{"formula": "Bi at the Σ17 (530)[001] symmetric tilt grain boundary in bcc Mo", "case": "one solute atom per 0.87 nm²", "xc": "r²SCAN", "remark": "not checked against measurements", "surface segregation energy from a substitutional site in bulk Mo, solute at its most stable site on either fracture surface (negative if bound) [eV]": -4.84}